Calculated properties

## W7Mo (R-3m), (13-41) surface
DFT-r2SCAN results
work function: 4.27 eV